Computed values

At the DFT-PBE level, CoAsO4 (P21/c, no. 14) (non-spin-polarized) shows an atomic volume of 9.3 A^3/atom.